| Compound | Symmetry | Theory | Average partial charge on potassium by Bader partitioning [e] | Average partial charge on manganese by Bader partitioning [e] | Average partial charge on arsenic by Bader partitioning [e] | Average partial charge on sulfur by Bader partitioning [e] |
|---|---|---|---|---|---|---|
| K4MnAs2S8 | #13 | r²SCAN+rVV10 | 0.83 | 1.29 | 1.20 | -0.88 |